Computed values

Cd4ZnSTe4 (space group Imm2) / vdW-DF / reciprocal of the direction-averaged inverse hole effective mass: 0.205 m₀
orthorhombic ordered CdS0.6Te0.4 (space group Imm2, No. 44) / r2SCAN / reciprocal of the direction-averaged inverse hole effective mass: 0.459 m₀
hexagonal Na3Ba3AsSb2 (space group P-62m, No. 189) / WC / reciprocal of the direction-averaged inverse hole effective mass: 0.234 m₀
orthorhombic HfSn2GeO8 (space group Cmmm, No. 65) / WC / reciprocal of the direction-averaged inverse hole effective mass: 1.717 m₀
triclinic K3ScH5F (space group P1, No. 1) / PBEsol (remark: doubtful) / reciprocal of the direction-averaged inverse hole effective mass: 2.937 m₀
monoclinic ZnCdIn2Ga2Se4Te4 (space group C2, No. 5) / r2SCAN / reciprocal of the direction-averaged inverse hole effective mass: 0.283 m₀ / excess enthalpy over a mechanical mixture of C2 CdInGaSe2Te2 and C2 ZnInGaSe2Te2: 3.576 meV atom⁻¹
Be2SnSiSb4 (space group I-4) / MS1 (remark: doubtful: the gap is so narrow that the bands may be inverted) / reciprocal of the direction-averaged inverse hole effective mass: 0.161 m₀
tetragonal AgHg2GaS4 (space group I-42m, No. 121) / HSE06 / reciprocal of the direction-averaged inverse hole effective mass: 0.410 m₀